Calculated properties

Crystal, Symmetry, Case, Functional, Remark, Result
SiH2Cl2(ads) → SiHCl2(ads) + H(ads) over Cp-precovered (1.9 per nm²) Ni/Si-terminated NiSi(111), -, lateral cell area: 1.54 nm², harmonic transition-state theory on rev-vdW-DF2, "this method missed its lab check on clean surfaces' barriers; an adsorbed state may be short-lived; getting through the layer probably has a higher barrier; no saddle, as the path falls straight to the products", log10 kf(200 °C) in s⁻¹ 12.0; log10 kf(300 °C) in s⁻¹ 11.9; log10 kf(400 °C) in s⁻¹ 11.7
clean Cu(110) + 8.4 S/nm², -, "recoil ejection of S from the surface, momentum imparted along the outward normal to the topmost atom, S, held to the surface by 4 S-Cu bonds, 0.72 nm² surface cell at 0 K", PBEsol on r2SCAN geometries, the same calculation in r2SCAN missed its lab check on differences between elements' cohesive energies, rigid dissociation energy for loss of neutral S (no atoms relaxed) 5.33 eV
"reaction WF6(g) + 3/2 SiH4(g) → W(s) + 3/2 SiF4(g) + 3 H2(g), per W atom deposited", -, -, optB88-vdW//rev-vdW-DF2, "this method missed its lab check, putting depositions too far uphill", reaction energy (electronic) -4.80 eV; reaction Gibbs energy at 200 °C with all gaseous species at partial pressures of 1 bar -5.87 eV; reaction Gibbs energy at 300 °C with all gaseous species at partial pressures of 1 bar -6.08 eV; reaction Gibbs energy at 400 °C with all gaseous species at partial pressures of 1 bar -6.29 eV
gaseous Ni(O)H, -, name: hydridooxonickel, G0W0@ωB97X-D3(BJ)//ωB97X-D3(BJ), not checked against measurements; a ground state's spin is unsure, "vertical ionization energy from occupied level 13 (counted from the HOMO, degenerate levels as one) 15.4 eV; vertical ionization energy from occupied level 14 (counted from the HOMO, degenerate levels as one) 15.9 eV; vertical ionization energy from occupied level 15 (counted from the HOMO, degenerate levels as one) 27.8 eV; vertical ionization energy from occupied level 16 (counted from the HOMO, degenerate levels as one) 30.4 eV"
monoclinic hafnium dioxide, P21/c, "Lu_Hf–C_O complex, charge +2, spin 1/2, on the O site with 3 Hf at a mean 2.08 Å, about C1 symmetry, nucleus: Hf with 7 O at 2.08 to 2.20 Å, 2.91 Å from the atom with the most spin", PBEsol on HSE06 geometries, -, Voronoi atomic spin population ρ 0.013 electrons
niobium diboride, P6/mmm, Mg_Nb, DFT (r2SCAN), not checked against measurements; the ideal crystal is unstable in this method, "Mg impurity formation energy, referenced to bulk Mg and bulk Nb 0.83 eV"
α-Al2O3, R-3c, "C on O's site, net spin 0 μB at charge +2 and 1 μB at charge +1", DFT (r2SCAN), it has rearranged away from the named sites; a lower electronic state was found; one charge is never the lowest (negative U); such energies were too low in their lab check, vertical emission energy for recombination of a conduction band electron with the defect in charge state +2 1.00 eV; vertical photoionisation energy for hole release from charge state +2 6.15 eV
tungstic oxide, P21/c, "Br_O, 4e Wyckoff site, 2 W neighbours, mean distance 1.97 Å", r2SCAN with HSE06 band edges, a further charge may be stable; this method missed its lab check, lowest value of q among the stable charge states 0.00 e
cubic indium sesquioxide, -, "Cr_In, neutral defect with 3 unpaired electrons at the In(C2) site", HSE06 (partly with r2SCAN force constants) + T-matrix and Boltzmann transport, the same calculation in r2SCAN missed its lab check; leaves out scattering by the defect's spin or reorientation, "kL (300 K, defect conc. 1e17 cm⁻³) 12.8 W/(m K); phonon thermal conductivity at 300 K and a defect density of 1 × 10¹⁸ cm⁻³ 12.8 W/(m K); κL at 300 K with 1 × 10¹⁹ defects/cm³ 12.7 W/(m K); κL at 300 K with 1 × 10²⁰ defects/cm³ 12.3 W/(m K); lattice thermal conductivity at 300 K for a defect concentration of 1 × 10²¹ cm⁻³ 9.92 W/(m K)"
untwisted (0°) bilayer of CdCl2 atop SnSe2 with the stacking sequence AbC AbC, -, "sites labeled bottom to top, uppercase for anions and lowercase for cations, strained to the same lattice parameter", rev-vdW-DF2, not checked against measurements, electrostatic potential jump from the vacuum below to the vacuum above 76.3 mV; frequency of the shearing vibration between rigid layers 15.2 1/cm; out-of-plane rigid-layer mode frequency 28.2 1/cm
clean C54-TiSi2(001) slab, -, "N atom (bonded to 2 H and C, and to Ti of the surface) of intact adsorbed MeNH2, at a coverage of 0.64/nm²", RPBE ΔSCF on r2SCAN+rVV10 geometries, "not checked against measurements; the thin slab distorts; the surface is metastable, as it has a lower form", "core-level N 1s binding-energy shift (relative to N bonded to 2 H and C in gaseous MeNH2, after adding the adsorbate-free surface's work function) -0.85 eV"
zinc blende AlN with Be on 4.17% of the cation sites and Sn on 4.17% of the cation sites, -, "stress-free, one quasi-random Al44Be2Sn2N48 cell", HSE06 on r2SCAN+rVV10 geometries, not checked against measurements, energy above the wurtzite phase 57.5 meV per formula unit
monoclinic Al7BN8, "Cm, No. 8", "Bi dopant on an Al site, ordered compound, not a random alloy, Wyckoff site 4b, 4 × N at d_avg = 1.88 Å", r2SCAN with HSE06 band edges, -, "zero-phonon line for electron capture in charge state +1 2.97 eV; reorganisation energy λ for electron capture by a centre of charge +1 0.74 eV; mean phonon energy Eph for capture of an electron by the +1 charge state 89 meV; lower limit on the Huang–Rhys factor for electron capture by a center of charge +1 8.2; classical NMP barrier (e⁻ capture, initial charge state +1) 1.69 eV; spectral width of the emission at T = 300 K (e⁻ capture, initial q = +1) 0.62 eV"
niobium metal, Im-3m, "substitutional Re on the Nb site at the 1/2⟨111⟩ screw dislocation, Burgers vector b = 1/2⟨111⟩, ξ = ⟨111⟩, linear defect density of 1 per 8.5 Å", DFT (PBEsol), "the same calculation in r2SCAN missed its lab check in other metals; only the best place tried, as it's hardly bound or is repelled", dislocation binding energy Eb (Eb > 0 means attraction) -0.05 eV
PF3 adsorbed on the (110) facet of Mo5Si3 with Si as the terminating layer, -, -, detailed balance with unit sticking on RPBE//rev-vdW-DF2, the same calculation in rev-vdW-DF2 missed its lab check on binding energies, "desorption rate constant at 200 °C, log10(k/s⁻¹) 11.0; desorption rate constant at 300 °C, log10(k/s⁻¹) 12.0; desorption rate constant at 400 °C, log10(k/s⁻¹) 12.6"
"aqueous cleavage of the Ge-Ge bond of GeH2-Ge on an edge of a ten-atom cage cut from germanium and capped with H, as on a (100) face (a cluster model of germanium) by water", -, "model with 3 extra explicit waters, reacting directly in pure water without forming an adduct", ωB97M-V/SMD//B3LYP-D4, "this method missed its lab check; in ωB97M-V/SMD it lies below a neighboring minimum, so is no barrier from that side", G(TS2) − G(separated reactants) for H transfer at 25 °C 146.4 kJ/mol
zinc blende gallium(III) arsenide, F-43m, "Vac_Ga–Sn_Ga complex, total magnetic moment 2 μB for q = 0 and 1 μB for q = -1", DFT (r2SCAN), depends on the cell's size; such values missed their lab check, PL band width W(0 K) for hole capture by the -1 state 0.08 eV
AlSb, F-43m, "Zn on Al's site at the Al core of the 30° Shockley partial, Burgers vector 1/6⟨112⟩, line along ⟨110⟩, glide plane (111), core structure: glide set, with its core atoms paired along the line, one defect per 17.5 Å of line", DFT (r2SCAN), "this method missed its lab check in Si; only the best place tried, as it's hardly bound or is repelled; includes the potential of a charged line, which depends on the cell", "defect–dislocation binding energy for q = -1, positive for attraction -0.05 eV"
Cu at the Σ5 CSL twist boundary on the (001) plane of fcc Ir, -, "dopant on Ir site, 1.35 dopant atoms/nm²", PBEsol + Landauer transport, the same calculation in r2SCAN missed its lab check on pure metals' clean boundaries; may not be converged, "segregation-induced change in GB specific resistance 0.059 fΩ m²; RA product 0.660 fΩ m²; ⟨R⟩, average electron reflection probability 57.4 %; ballistic Landauer conductance per unit area 0.8699 ×10¹⁵ S/m²"
rutile GeO2, P42/mnm, "As on Ge's site next to Sb on Ge's site, in its lowest form at each charge", hybrid DFT (HSE06), the pair may not be bound; not checked against measurements, "relaxation volume in charge state +2 with the Fermi level at the valence band maximum 6.6 Å^3; relaxation volume of the defect with charge +2, electron chemical potential at the CBM 23.5 Å^3; dΔE_f/dε for (001) in-plane biaxial strain (positive in tension), q = +2, εF = 0 at the VBM -123 meV/%; first derivative of the defect formation energy with respect to tensile strain, [100] uniaxial stress, q = +2, Fermi level pinned at the top of the valence band -34 meV/%"
amorphous indium gallium oxide with an atomic In:Ga ratio of 1:2, -, "Ga atom (with a share of the trapped electrons; neighbours O at 1.84, 1.89 and 2.00 Å; nearest metal Ga at 2.47 Å; 1.57 Å from the defect) at an O vacancy (charge 0; the missing O was bonded to 2 Ga; nearest metals Ga at 1.6 Å, Ga at 1.7 Å, Ga at 2.6 Å, In at 3.3 Å and In at 3.5 Å)", r2SCAN ΔSCF, not checked against measurements; a learned potential made the glass, ΔEB(Ga 2p) with respect to the pristine-film Ga average -0.27 eV
CH2OH on C6H6-precovered Mo(321) (1.2 C6H6/nm²), -, lateral cell area: 1.67 nm², r2SCAN+rVV10//rev-vdW-DF2, the same calculation in rev-vdW-DF2 missed its lab check on clean surfaces, "reaction energy to form it from the gases CH4, H2O and H2 0.34 eV"
wurtzite GaN, P63mc, "Ru on Ga's site, charge 0, spin 1/2, about Cs symmetry, nucleus: Ga with 4 N at 1.94 to 1.96 Å, 3.11 Å from the atom with the most spin, mean of 2 alike", r2SCAN on HSE06 geometries, -, ⁶⁹Ga quadrupolar coupling constant CQ -4.40 MHz; Voronoi atomic spin population ρ 0.000 electrons
Al8SbAs7, F-43m, "H on As's site, an ordered alloy, on the 24g site with 4 Al neighbours at a mean 2.47 Å", hybrid DFT (HSE06), a charge may not be stable, lowest value of q among the stable charge states -2 e
product complex for the gas-phase ligand-exchange reaction TiHI3 + SiH4 → TiH2I2 + SiH3I, -, multiplicity = 1, ωB97X-D3(BJ), -, "S − ΣS(free reactants) at 298 K, 1 bar -121.4 J/(mol K); Hirshfeld fragment charge (first reactant) -0.07 e"
aqueous acid–base equilibrium [B(C6H6O7)(OH)(H2O)] ⇌ [B(C6H5O7)(OH)]⁻ + H⁺ + H2O, -, "ligand, in any protonation state: citrate", ωB97M-V/SMD//B3LYP-D4 with no outer waters and a literature proton hydration energy, this method missed its lab check; the method's mean absolute error on like measurements is 4.1 log units, acid ionization constant (pK_a) at 25 °C -6.1; standard molar Gibbs energy of reaction at 25 °C -34.7 kJ/mol
amorphous indium zinc oxide with an atomic In:Zn ratio of 2:1, -, "In atom (bonded to 5 O; 3.47 Å from the defect) at two interstitial H from a split H2 (charge 0; as one H on metal and a hydroxyl; the metals nearest to either H are Zn at 1.6 Å, Zn at 1.7 Å, In at 2.6 Å, Zn at 2.6 Å and In at 2.6 Å)", LAK on r2SCAN geometries, "such values missed their lab check, which had only other elements; a learned potential made the glass", ¹¹⁵In quadrupolar coupling constant C_Q -104 MHz
clean 4H-SiC(11-20) surface, -, "F atom (bonded to Si of the surface) of reacted HF (split into F (on Si) and H (on C)), at a coverage of 0.93/nm²", HSE06 ΔSCF on r2SCAN+rVV10 geometries, not checked against measurements; other products may be lower, F 1s XPS chemical shift referenced to the F atom bonded to H in the free HF molecule -3.82 eV
amorphous In-Ga-Zn oxide (In:Ga:Zn = 3:1:1), -, "O atom (bonded to 2 In and 1 Zn; 2.96 Å from the defect) at an O vacancy holding one H (charge +1; as H on metal; the missing O was bonded to 3 In and 1 Zn; nearest metals In at 2.1 Å, In at 2.2 Å, Zn at 2.6 Å, In at 2.7 Å and Zn at 2.9 Å)", HSE06 on r2SCAN geometries, such values missed their lab check; a learned potential made the glass, ¹⁷O quadrupolar coupling constant C_Q 4.67 MHz
amorphous In-Ga-Zn oxide (In:Ga:Zn = 3:2:1), -, "O atom (bonded to 2 In, 1 Ga and 1 Zn; 2.89 Å from the defect) at an O vacancy (charge +2; the missing O was bonded to 3 In and 1 Zn; nearest metals In at 2.3 Å, In at 2.3 Å, Zn at 2.5 Å, In at 2.5 Å and Ga at 3.4 Å)", DFT (r2SCAN), "not checked against measurements; a learned potential made the glass; includes a lasting rearrangement of the glass; without the cell's charged background, about 0.2 eV higher per unit of positive charge; with the core hole its sign may differ", initial-state ΔBE(O 1s) vs. the O mean in the defect-free film 0.34 eV; change in the atom's initial-state O 1s binding energy on introducing the defect 0.02 eV
bare TiO2(110) (rutile), -, "recoil ejection of O from the surface, single trajectory, O bonded to 3 Ti atoms of the slab and 1.11 Å lower than the highest atom, given 11.02 eV of kinetic energy along the outward normal, 1.15 nm² supercell, T = 0 K", r2SCAN molecular dynamics, -, force on oxygen directed back towards the surface at 4.73 fs 3.06 eV/Å; force on oxygen directed back towards the surface at 9.81 fs 5.55 eV/Å; force on oxygen directed back towards the surface at 14.77 fs 5.80 eV/Å; force on oxygen directed back towards the surface at 22.36 fs 2.75 eV/Å; force on oxygen directed back towards the surface at 31.95 fs 1.83 eV/Å; force on oxygen directed back towards the surface at 43.61 fs 0.96 eV/Å
MgO, Fm-3m, "Zn on Mg's site, charge +1, spin 1/2, about D2h symmetry, nucleus: O with 1 Zn at 2.07 Å and 5 Mg at 2.11 to 2.16 Å, 2.9 Å from the atom with the most spin, mean of 2 alike", hybrid DFT (HSE06), -, smallest-magnitude principal value of the ¹⁷O hyperfine tensor 7.95 MHz; ¹⁷O A-tensor eigenvalue of intermediate magnitude 8.10 MHz; principal component of A(¹⁷O) with the largest absolute value -57.3 MHz; core-polarization contribution to the ¹⁷O isotropic hyperfine coupling constant 18.3 MHz